At the TM level, As$_{2}$BiIn$_{4}$Sb [#5] (remark: doubtful: it includes the strain energy of another functional's geometry) shows an energy relative to the P-4m2 order of 0.686 meV/atom. According to HSE06, Ti2MnPt2CoAl2 [C2] (remark: not the ground state; doubtful: it includes the strain energy of another functional's geometry) has an energy relative to the P-4m2 order of -0.650 meV/atom. According to revPBE0, Hg$_{4}$SSe$_{2}$Te [#25] (remark: doubtful: it includes the strain energy of another functional's geometry) has an energy relative to the P-4m2 order of 1.638 meV/atom. According to PBEsol, CuInSe$_{2}$ [#46] (C2 order) has an energy relative to the P-4m2 order of 24.89 meV/atom. According to SCAN+rVV10, CdMg$_{2}$Te$_{4}$Zn [#121] (remark: doubtful: it includes the strain energy of another functional's geometry) has an energy relative to the P-4m2 order of -3.552 meV/atom. According to HSE06, AlCo$_{2}$Rh$_{2}$Ti$_{2}$Zn [#74] (remark: doubtful: it includes the strain energy of another functional's geometry) has an energy relative to the P-4m2 order of -5.533 meV/atom. At the HSE06 level, AlBPSb [#24] (remark: doubtful: it includes the strain energy of another functional's geometry) shows an energy relative to the P-4m2 order of -32.12 meV/atom. According to HSE06, Ga3BP4 [I-42m] (I-42m order) (remark: doubtful: it includes the strain energy of another functional's geometry) has an energy relative to the P-4m2 order of -59.24 meV/atom. At the r2SCAN level, Ir$_{2}$NiOsTa$_{2}$Zn$_{2}$ [#21] (C222 order) (remark: doubtful: it includes the strain energy of another functional's geometry) shows an energy relative to the P-4m2 order of 8.231 meV/atom. At the HSE06 level, CaMgRb$_{2}$Sb$_{2}$ [#11] shows an energy relative to the P-4m2 order of 6.102 meV/atom. According to r2SCAN, HgCdSeTe [P-4m2] (Pmm2 order with 33% unlike pairs) has an energy relative to the P-4m2 order of 0.143 meV/atom. At the BEEF-vdW level, NiP$_{2}$Si [#160] (remark: doubtful: it includes the strain energy of another functional's geometry) shows an energy relative to the P-4m2 order of 27.63 meV/atom. According to r2SCAN, AsIn$_{4}$PSb$_{2}$ [#25] has an energy relative to the P-4m2 order of -5.762 meV/atom. At the HSE06 level, Cd$_{4}$S$_{2}$SeTe [#25] shows an energy relative to the P-4m2 order of -3.116 meV/atom. According to HSE06, Ni$_{2}$SSe [#65] (remark: doubtful: it includes the strain energy of another functional's geometry) has an energy relative to the P-4m2 order of 26.33 meV/atom. At the HSE06 level, Pt2NiAl3 [Ibam] (remark: doubtful: it includes the strain energy of another functional's geometry) shows an energy relative to the P-4m2 order of 19.08 meV/atom.